amorphous SiO₂ with 4.1 Si-CH₃ groups/nm², C atom (in C5H8O2; bonded to O and 3 C; C-O 1.42 Å, C-C 1.49 to 1.52 Å) of reacted acetylacetone (enol) (turned into C6H11O2 (with CH3 from the slab, on Si)), coverage 0.69 per nm² by HSE06 ΔSCF on r2SCAN+rVV10 geometries (remark: its lab check passed, but had no case like this; one small patch, and a learned potential made the glass; other products may be lower) → C 1s BE (vs. E_vac of the adsorbate-free surface, one-point calibration to experiment) 291.45 eV